gaseous Pd(NH2)(hfac), name: amido(hexafluoroacetylacetonato)palladium / ωB97X-D3(BJ) / palladium–nitrogen distance 1.890 Å / shortest center-to-ligand Pd-O distance 2.007 Å / longest Pd–O distance from the central atom to a ligand 2.064 Å / smallest ∠(N–Pd–O) 99 ° / maximum bond angle θ(N-Pd-O) 168 ° / ∠O–Pd–O 92 °